First-principles data

Fe3InSn2 (P6/mmm), at 16 GPa / r2SCAN / calculated band gap 0.0 eV
C<sub>4</sub>H<sub>8</sub>CuN<sub>2</sub>O<sub>4</sub> (P2<sub>1</sub>/c), at a pressure of 4 GPa / HSE06+D3 / calculated band gap 3.9 eV